Simulation summary

Q: What does DFT (r2SCAN) give for GdIn [P4/mmm]?
A: The shear modulus is 23 GPa and the Young's modulus is 60 GPa.

Task: estimate the DFT (r2SCAN) result for SrIr2PtIn4 [P4/mmm].
Answer: shear modulus 31 GPa and Young's modulus 84 GPa

Task: estimate the DFT (r2SCAN) result for ScPdBe [P63/mmc] (spin polarization neglected).
Answer: shear modulus 23 GPa and Young's modulus 64 GPa

Q: What does DFT (r2SCAN) give for NaLuS2 [I41/amd]?
A: The shear modulus is 43 GPa and the Young's modulus is 103 GPa.

Q: What does DFT (r2SCAN) give for Ti4Ru7Sn4 [P-43m]?
A: The shear modulus is 100 GPa and the Young's modulus is 257 GPa.

Q: What does DFT (r2SCAN) give for RaMg2FeH8 [P-3m1]?
A: The shear modulus is 39.9 GPa and the Young's modulus is 96 GPa.

Task: estimate the DFT (r2SCAN) result for ScTiCu2 [Fm-3m].
Answer: shear modulus 38 GPa and Young's modulus 103 GPa

Task: estimate the DFT (r2SCAN) result for TlLuTe2 [R-3m].
Answer: shear modulus 21.8 GPa and Young's modulus 54 GPa

Task: estimate the DFT (r2SCAN) result for VMoRe2 [Fm-3m] (no spin).
Answer: shear modulus 148 GPa and Young's modulus 383 GPa

Q: What does DFT (PBE) give for ZrNbVB6 [P6mm]?
A: The shear modulus is 228 GPa and the Young's modulus is 532 GPa.

Task: estimate the DFT (r2SCAN) result for GdNb2Mo3H4 [P4/mmm].
Answer: shear modulus 72 GPa and Young's modulus 190 GPa

Q: What does DFT (r2SCAN) give for Li2MgGeO4 [P2/c]?
A: The shear modulus is 90.6 GPa and the Young's modulus is 220 GPa.

Task: estimate the r2SCAN+rVV10 result for BaCu2Te2 [Pnma].
Answer: shear modulus 25 GPa and Young's modulus 66 GPa

Q: What does r2SCAN+rVV10 give for PbSb2Te4 [R-3m]?
A: The shear modulus is 22 GPa and the Young's modulus is 54 GPa.

Q: What does DFT (r2SCAN) give for ZnZrTa2O8 [P2]?
A: The shear modulus is 67 GPa and the Young's modulus is 178 GPa.

Task: estimate the DFT (r2SCAN) result for CaCo4P3 [P4/mmm].
Answer: shear modulus 70.4 GPa and Young's modulus 169 GPa